{"compound": "orthorhombic Ni3Cu3In2", "space_group": "Pmmm", "method": "r²SCAN", "optical dielectric constant (real part, 633 nm)": -3.8, "ε″(633 nm)": 15}
{"compound": "CuZr6N4", "space_group": "Cmcm", "method": "r²SCAN", "optical dielectric constant (real part, 633 nm)": -4.3, "ε″(633 nm)": 18}
{"compound": "YAg2Sn3Se6", "space_group": "C2/m", "method": "r²SCAN+rVV10", "optical dielectric constant (real part, 633 nm)": 15, "ε″(633 nm)": 7.4}
{"compound": "orthorhombic Mg3Zn2Ga9", "space_group": "Immm", "method": "r²SCAN", "optical dielectric constant (real part, 633 nm)": -23, "ε″(633 nm)": 41}
{"compound": "orthorhombic ScRu3B4", "space_group": "Cmcm", "method": "r²SCAN", "optical dielectric constant (real part, 633 nm)": 18, "ε″(633 nm)": 23}
{"compound": "monoclinic Sr2CuGa", "space_group": "P21/m", "method": "r²SCAN", "optical dielectric constant (real part, 633 nm)": -3.9, "ε″(633 nm)": 11}
{"compound": "tetragonal NiPdAu2", "space_group": "P4/mmm", "method": "r²SCAN", "optical dielectric constant (real part, 633 nm)": -11, "ε″(633 nm)": 17}
{"compound": "orthorhombic Ba3Si5", "space_group": "Cmcm", "method": "r²SCAN", "optical dielectric constant (real part, 633 nm)": 6.6, "ε″(633 nm)": 8.4}